First-principles data

* AuCuO₂ (space group C2/m, no. 12): r2SCAN plasma frequency 2.97 eV, rms Fermi velocity 2.95 ×10⁵ m/s, resistivity times mean free path 20.8 ×10⁻¹⁶ Ω m², lowest plasma frequency 1.15 eV, highest plasma frequency 4.58 eV, resistivity times mean free path along best axis 10.6 ×10⁻¹⁶ Ω m²